Computed values

diffusion of the Co vacancy along the coincidence interface of B20 CoSi(001) with N-terminated TiN(111), matched at 6:15 surface cells, rotated by 0°, TiN strained by 1.5% and -2.4% by RPBE (remark: the same calculation in r2SCAN missed its lab check; an idealized interface; not relaxed in its magnetic state; the interface was relaxed in a higher electronic state) => segregation energy of the defect from the CoSi lattice interior (negative = trapped at the boundary) -0.75 eV